{"compound": "PrCr12C6", "space_group": "R-3m", "method": "PBE", "unit-cell parameter a [angstrom]": 9.466, "c [angstrom]": 7.679}
{"compound": "ordered Ga0.6Al0.4As", "space_group": "R3m", "method": "PBEsol", "unit-cell parameter a [angstrom]": 4.007, "c [angstrom]": 49.05, "D_calc [g cm⁻³]": 4.658, "mean NN distance [angstrom]": 2.452}
{"compound": "Sr2RuFeO6 (strontium ruthenium iron oxide)", "space_group": "P4/mmm", "method": "PBEsol", "unit-cell parameter a [angstrom]": 5.516, "c [angstrom]": 3.801, "D_calc [g cm⁻³]": 6.147, "mean NN distance [angstrom]": 2.080}
{"compound": "ordered CdS0.6Se0.4", "space_group": "R3m", "method": "PBEsol", "unit-cell parameter a [angstrom]": 4.194, "c [angstrom]": 51.46, "D_calc [g cm⁻³]": 5.186, "mean NN distance [angstrom]": 2.546, "shortest Cd nearest-neighbour distance [angstrom]": 2.522, "d_max from Cd to its first coordination shell [angstrom]": 2.635}
{"compound": "AgMnSi3O8", "space_group": "Pc", "method": "PBE+U", "unit-cell parameter a [angstrom]": 8.377, "b lattice parameter [angstrom]": 4.998, "c [angstrom]": 11.30, "conventional unit cell angle β [°]": 127.6}
{"compound": "ordered Ga0.25Al0.75N", "space_group": "P-43m", "method": "PBEsol", "unit-cell parameter a [angstrom]": 4.407, "D_calc [g cm⁻³]": 4.011, "mean NN distance [angstrom]": 1.902}
{"compound": "NbReGe2Si2", "space_group": "Cm", "system": "+1% biaxial strain in the (001) plane", "method": "PBEsol", "unit-cell parameter a [angstrom]": 8.806, "b lattice parameter [angstrom]": 3.285, "c [angstrom]": 6.535, "D_calc [g cm⁻³]": 9.128, "mean NN distance [angstrom]": 2.646, "shortest Ge nearest-neighbour distance [angstrom]": 2.665}
{"compound": "NaLaSn2O6 (sodium lanthanum tin oxide)", "space_group": "I-42m", "method": "PBE", "unit-cell parameter a [angstrom]": 5.671, "c [angstrom]": 8.285, "D_calc [g cm⁻³]": 6.174, "mean NN distance [angstrom]": 2.167}
{"compound": "GeBi2Se4", "system": "2D sheet", "method": "r2SCAN", "unit-cell parameter a [angstrom]": 4.072, "mean NN distance [angstrom]": 2.820, "geometric thickness (center to center of the outermost atoms) [angstrom]": 10.75}
{"compound": "calcite-type FeBO3", "space_group": "R-3c", "method": "PBEsol", "unit-cell parameter a [angstrom]": 4.615, "c [angstrom]": 14.37, "D_calc [g cm⁻³]": 4.311, "mean NN distance [angstrom]": 1.509, "lab value": "a = 4.628, c = 14.488 Å (calcite type, 298 K, X-ray powder diffraction), density 4.28 g/cm³ (trigonal, 298 K, X-ray density)"}
{"compound": "ordered Cd0.4Zn0.6S", "space_group": "R3m", "method": "PBEsol", "unit-cell parameter a [angstrom]": 3.904, "c [angstrom]": 48.55, "D_calc [g cm⁻³]": 4.519, "mean NN distance [angstrom]": 2.358}
{"compound": "Ta3W2C5 (tantalum tungsten carbide)", "space_group": "R-3m", "system": "at 2 GPa", "method": "r2SCAN", "unit-cell parameter a [angstrom]": 3.125, "c [angstrom]": 38.30, "D_calc [g cm⁻³]": 14.93, "mean NN distance [angstrom]": 2.198, "shortest Ta nearest-neighbour distance [angstrom]": 2.216, "d_max from Ta to its first coordination shell [angstrom]": 2.227}
{"compound": "PbTiO2S", "space_group": "Pmm2", "method": "PBEsol", "unit-cell parameter a [angstrom]": 3.745, "b lattice parameter [angstrom]": 4.873, "D_calc [g cm⁻³]": 6.664, "mean NN distance [angstrom]": 2.114, "shortest Ti nearest-neighbour distance [angstrom]": 1.736, "d_max from Ti to its first coordination shell [angstrom]": 1.923}
{"compound": "TaWC2", "space_group": "P4/mmm", "method": "PBEsol", "unit-cell parameter a [angstrom]": 3.111, "c [angstrom]": 4.385, "D_calc [g cm⁻³]": 15.21, "mean NN distance [angstrom]": 2.193, "shortest W nearest-neighbour distance [angstrom]": 2.193, "d_max from W to its first coordination shell [angstrom]": 2.200}
{"compound": "Zr2Nb3C2N3", "space_group": "I4mm", "method": "PBE", "unit-cell parameter a [angstrom]": 3.192, "c [angstrom]": 22.77, "D_calc [g cm⁻³]": 7.549, "mean NN distance [angstrom]": 2.224, "shortest C nearest-neighbour distance [angstrom]": 2.183, "d_max from C to its first coordination shell [angstrom]": 2.336}
{"compound": "Ti2MoVSi4 (titanium molybdenum vanadium silicide)", "space_group": "Pmm2", "system": "-3% biaxial strain in the (010) plane", "method": "PBE", "unit-cell parameter a [angstrom]": 2.850, "b lattice parameter [angstrom]": 8.187, "c [angstrom]": 4.777, "D_calc [g cm⁻³]": 5.288, "mean NN distance [angstrom]": 2.581, "shortest Ti nearest-neighbour distance [angstrom]": 2.644}